Calculated properties

| compound | symmetry | system | functional | remark | result |
|---|---|---|---|---|---|
| amorphous Ga2O3 | - | H atom (of a hydroxyl; nearest O at 1.006 and 1.54 Å; its O has Ga at 1.83 Å (which has 4 O), Ga at 1.94 Å (4 O)) at interstitial H (charge +1; as a hydroxyl; nearest metals Ga at 2.3 Å, Ga at 2.4 Å, Ga at 2.4 Å, Ga at 2.5 Å and Ga at 2.9 Å) | LAK on r2SCAN geometries | such values missed their lab check, which had only other elements; a learned potential made the glass | C_Q (e²qQ/h) of ²H 0.165 MHz; quadrupole asymmetry parameter η 0.20 |
| free-standing α-PbO2-type (Pbcn) GeO2(100) slab with 6 cation layers | - | planes indexed using lattice constants 4.3, 5.3, 4.8 Å, after adsorption of 1 H2O on each face of the 25 Å² cell | r2SCAN+rVV10 | not checked against measurements | effective coordination number (ECN) in cation layer 1 from the surface, top and bottom averaged 5.2; effective coordination number (ECN) in cation layer 2 from the surface, top and bottom averaged 5.9; effective coordination number (ECN) in cation layer 3 from the surface, top and bottom averaged 6.0 |
| gaseous BMe3 | - | name: trimethylborane | binary-encounter-Bethe (BEB) theory on G0W0 levels//ωB97X-D3(BJ) | this method missed its lab check | peak total electron-impact ionisation cross-section 11.8 Å² |
| β-Si3N4(0001) with 6.0 NH2 and 6.0 NH per nm² | - | N atom (in C4H12N2Sb; bonded to 2 C and Sb; one of 2 alike) of the adsorbed product of the step N-H* + Sb(NMe2)3 → N-Sb(NMe2)2* + HNMe2, coverage 0.67 per nm² | r2SCAN ΔSCF on r2SCAN+rVV10 geometries | its lab check passed, but had no case like this; the product may have lower forms; less sure, as electrons probably drifted into a level that the hole pulls down | N 1s BE (vs. E_vac of the adsorbate-free surface, one-point calibration to experiment) 402.23 eV; ΔBE(N 1s) vs. the substrate peak 1.81 eV; relaxation contribution to the N 1s chemical shift with respect to the substrate peak 0.28 eV |
| monoclinic ScAl7N8 | #8 | point defect Mo(i), ordered phase of the alloy | DFT (r2SCAN) | the spin is unsure; a lower state may be missing | no. of unpaired electrons for defect charge -1 1 |
| non-crystalline In–Ga–Zn oxide with [In]:[Ga]:[Zn] = 5:1:3 | - | In atom (with a share of the trapped electrons; neighbours O at 2.15, 2.17, 2.26 and 2.60 Å; nearest metal Zn at 2.61 Å; 3.01 Å from the defect) at interstitial H (charge -1; as a hydroxyl; nearest metals Zn at 2.4 Å, Zn at 2.5 Å, In at 2.7 Å, In at 3.0 Å and Zn at 3.1 Å) | DFT (r2SCAN) | such values missed their lab check, which had only other elements; a learned potential made the glass; it may ionize in a larger cell; metals trap two of the electrons, and in HSE06 such forms are almost never as stable as charge +1 | C_Q(¹¹⁵In) -280 MHz; quadrupole asymmetry parameter η 0.41 |
| tetragonal ZrO2 (P42/nmc) with Al at 12.5% of cation sites, vacancies on 3.12% of O sites for charge compensation, and the dopants clustered on neighbouring sites | - | variable-cell relaxation to zero stress, Zr28Al4O62 supercell | DFT (r2SCAN) | the same calculation in r2SCAN+rVV10 missed its lab check | relative energy with respect to the ferroelectric Pca2_1 phase -10.3 meV per formula unit |
| non-crystalline In–Ga–Zn oxide with [In]:[Ga]:[Zn] = 3:1:1 | - | In atom (neighbours O at 2.13, 2.13, 2.20, 2.30 and 2.40 Å; H at 1.86 Å; nearest metal Ga at 2.93 Å; 1.86 Å from the defect) at an O vacancy with one H 2.8 Å away (charge -1; as H on metal; the missing O was bonded to 3 In; the metals nearest to the vacant site are In at 1.6 Å, In at 1.8 Å, In at 2.3 Å, In at 3.2 Å and Ga at 3.6 Å) | DFT (r2SCAN) | such values missed their lab check, which had only other elements; a learned potential made the glass; it may ionize in a larger cell; metals trap two of the electrons, and in HSE06 such forms are almost never as stable as charge +1 | C_Q(¹¹⁵In) 235 MHz; quadrupole asymmetry parameter η 0.86 |
| bare Pt(111) | - | ordered monolayer of the amine C10H6F17N (R-NH2 → RNH2*, R = 1H,1H,2H,2H-perfluorodecyl), 3 molecules per nm², 1 per cell | BEEF-vdW on rev-vdW-DF2 geometries | not checked against measurements | ΔE_rxn per molecule (vs uncoated surface + gas, negative if favourable) -1.45 eV; bare-substrate work function 5.92 eV |
| trigonal Nb2N | #162 | fluorine trapped by the nitrogen vacancy, lowest in energy of the symmetry-distinct N sites, F–Nb coordination number 6 | DFT (r2SCAN) | - | shortest F-Nb interatomic distance 2.30 Å; F–vacancy distance (vacancy on the nearest ideal N site) 0.00 Å |
| orthorhombic MgZnO2 | #26 | point defect Au(i), ordered phase of the alloy | hybrid DFT (HSE06) | a lower state may be missing; a further charge may be stable; a charge may not be stable; this method missed its lab check | highest stable charge state 2 e |
| W(110) with 0.5 ML O in threefold hollows, (2×1) | - | band of the symmetric W-N stretch of N bonded to two C and two W (mixed with the torsion of CH3 bonded to N; one mode per cell) at the reacting site after the step SiMe3(NMe2) → SiMe3* + NMe2*, slab model with a cell area of 1.1 nm² | r2SCAN+rVV10 | the product may have lower forms | bond length averaged over the stretching bonds 2.216 Å; Cartesian harmonic force constant k coupling the two atoms along their bond 4.8 eV/Å²; assigned motion's contribution to the vibrational band 25 % |
| hydroxylated monoclinic ZrO2(-111), with 2.3 terminal OH, 2.3 bridging OH and 2.3 H2O per nm² | - | reaction O-H* + SiH2(NEt2)2 → O-SiH2(NEt2)* + HNEt2 (first ligand exchange), 1.33 nm² cell | rev-vdW-DF2//r2SCAN+rVV10 | r2SCAN+rVV10 missed its lab check on barriers; a higher saddle may lie on the way; the saddle covers only part of the step | Ea (relative to an intermediate) 0.20 eV; apparent barrier referenced to separated reactants -1.02 eV; reverse barrier height with respect to the products in their adsorbed state 0.18 eV; overall activation energy, largest rise from any state to a later one, with desorption included 0.72 eV |
| Co(CO)4 on Al/Co-terminated CoAl(110) at an initial Al adatom coverage of 14.3 × 10¹⁴ cm⁻² | - | periodic surface cell of 0.91 square nanometres | r2SCAN+rVV10//rev-vdW-DF2 | the same calculation in rev-vdW-DF2 missed its lab check on clean surfaces; an adsorbed state may be short-lived; it may split as it lands; the clean surface was searched harder than the layer; the slab's lower magnetic state isn't used | adsorption energy difference from the bare surface (positive if weaker) 1.62 eV |
| initially bare Ru(10-10), after adsorbing 26.2 H per nm² | - | removal of one surface atom as RuH2(g), 0.92 nm² cell | r2SCAN+rVV10 | not checked against measurements; an upper bound; its electronic state is in doubt; r2SCAN+rVV10's magnetism here may be an artefact | energy of removal at the most favourable site found, using surface ligands where any are needed 6.51 eV |
| the aqueous conversion of [WO2(C3H4O3)(OH)(H2O)]⁻ (distorted octahedral, singlet, ligand bound by 1 alcohol O and 1 carboxyl O) to [WO2(C3H4O3)(OH)]⁻ (trigonal bipyramidal, singlet, ligand bound by 1 alcohol O and 1 carboxyl O) | - | balanced by liquid water; ligand, in any protonation state: L-lactate | PBE0-D3(BJ)/SMD//B3LYP-D4 with no outer waters | not checked against measurements | standard Gibbs energy change at 25 °C -2.4 kJ mol⁻¹ |